DFT results

r2SCAN meta-GGA predicts that Si substituting for Ge in Y5Ge3 [P63/mcm] (1 in 12) has a density of states within about 0.4 eV of the Fermi level of 0.531 states/eV per atom.
WC gives AuGa3Sc4 [No. 123] a density of states within about 0.4 eV of the Fermi level of 0.688 states/eV per atom.
DFT (PBEsol) gives AgLiMnAsTe4 [I-4] a magnetic moment of 0.50 μB/atom.
DFT (PBEsol) predicts that Ga5P3Sb2 [No. 44] has a formation energy of -0.25 eV/atom.
optPBE-vdW gives a neutral Pd monovacancy (V(Pd)) (8-fold site) in LaPd4Zn [No. 65] (36-atom cell) a density of states within about 0.4 eV of the Fermi level of 0.374 states/eV per atom.
r2SCAN meta-GGA gives AlPd5Zn4 [No. 123] a lattice constant a of 3.063 Å, a lattice constant c of 14.90 Å, a density of 9.748 g/cm³, a mean distance to the nearest neighbour of 2.620 Å and a shortest distance between two atoms of 2.609 Å.
rev-vdW-DF2 gives the (100) surface of Ti5WGe2Si2 [Cmmm] (5.3 Å film) (remark: doubtful: it includes the strain energy of another functional's geometry) a surface energy of 1.99 J/m2.
DFT (PBEsol) gives NiPdPt6Ge4 [Pm] (remark: doubtful: it relaxed to a cell whose proportions differ from the given one's by over 8%) a formation energy of -0.38 eV/atom.